Calculated properties

1. Cu migration along the Σ9 (221)[11̄0] symmetrical tilt grain boundary in fcc Au: RPBE (remark: the same calculation in r2SCAN missed its lab check) segregation energy from its most stable site in bulk Au (negative if bound) -0.02 eV